orthorhombic GaAl2P3 (Cmc21)
functional: GGA-PBEsol
formation energy: -0.52 eV per atom